Compound; Space group; Case; Theory; Remark; Result
Ta; Im3̄m; randomly distributed substitutional Mo on Ta sites, N_defects/N_sites = 12.0/100; LDA on PBEsol geometries; -; density of states at the Fermi level 1.1 states/(eV atom)
near-interface V_Ga, fully strained (pseudomorphic) Al₀.₅Ga₀.₅N on GaN(0001); -; 4.2 Å deep in GaN from interface 2, the N-polar (0001̄) face of GaN in contact with Al₀.₅Ga₀.₅N, 4-fold N coordinated; TASK; "one site in one model; shallow levels aren't counted; the defect moves or rebonds away from this site"; "stable charge with the Fermi level at the VBM of GaN 3 e; stable charge with the Fermi level at the CBM of GaN -3 e"
monoclinic ZrO₂(1̄11), starting from the bare surface, with 2 F put in place of O at 0.8 per nm²; -; recoil ejection of ZrF from the surface, Zr at z_top − 1.15 Å (z_top = highest atom), ZrF kicked as one unit along the outward normal with its shared ligands, bonded to the surface via 5 Zr-O, 1 Zr-F and 1 F-Zr, A = 1.33 nm², T = 0 K; r²SCAN molecular dynamics; not checked against measurements; "outward kinetic energy left to the ZrF2O once it has escaped (estimated after a recoil of 22.27 eV) 0.64 eV; outward kinetic energy left to the ZrF2O once it has escaped (estimated after a recoil of 27.11 eV) 2.99 eV; outward kinetic energy left to the ZrF2O once it has escaped (estimated after a recoil of 29.52 eV) 4.15 eV"
H₁₂Si₁₀₈ model of a-Si:H with 10% H; -; reaction Si-H + HBr → Si-Br + H2 of one molecule with one Si-H bond, at one representative 1.5 Å bond, attacked Si with bond lengths Si–H 1.50 Å and Si–Si 2.38, 2.39 and 2.41 Å, leaving H bonded to 1 Si; transition-state theory on r²SCAN+rVV10; "not checked against measurements; a learned potential made the glass; may be several orders of magnitude too high; no tunnelling or back reaction"; log10 of the rate constant in s⁻¹ (once the molecule is beside the bond, 25 °C) 10.3
amorphous In2O3; -; "O atom (bonded to 3 In; 2.69 Å from the defect) at an O vacancy with one H 2.6 Å away (charge -1; as H on metal; the missing O was bonded to 4 In; the metals nearest to the vacant site are In at 1.8 Å, In at 2.1 Å, In at 2.3 Å, In at 3.0 Å and In at 3.9 Å)"; HSE06 on r²SCAN geometries; "such values missed their lab check; a learned potential made the glass; it may ionize in a larger cell; metals trap two of the electrons, and in HSE06 such forms are almost never as stable as charge +1"; quadrupole coupling C_Q of ¹⁷O 3.88 MHz
reaction of Hf(OH)₂F₂ with H₂O to form Hf(OH)₃F and HF in the gas phase; -; -; CCSD(T)//ωB97X-D3(BJ); the same calculation in ωB97M-V missed its lab check on transition metals' reaction enthalpies; reaction enthalpy at 298 K 47.3 kJ/mol
pristine (111) facet of Ag; -; ordered monolayer of the alkyne C8H6 (R-C≡CH → RCC* + ½ H2, R = phenyl); r²SCAN+rVV10 on rev-vdW-DF2 geometries; "not checked against measurements; a small difference, which magnifies errors"; "reaction energy per added molecule (on going from 3.47 to 3.97 per nm², negative if favourable) -1.3 eV; reaction energy per added molecule (on going from 3.97 to 4.63 per nm², negative if favourable) -0.8 eV"
bond scission in MoP(PF₃)₄* to give MoP(PF₃)₃* and PF₃* on a β-Mo₂N(001) slab terminated by Mo and N atoms; -; -; optB88-vdW//rev-vdW-DF2; "the same calculation in rev-vdW-DF2 missed its lab check; a pose with a barely broken bond is lower; the barrier may be too low, as DFT didn't follow the whole path; an earlier saddle may be higher"; activation barrier from the adsorbed reactant 0.06 eV